Q: What does PBE give for neutral interstitial H (Hᵢ) in GaInPSb in R3m (28-atom cell)?
A: The displacement d_max of the most displaced host atom is 0.834 Å.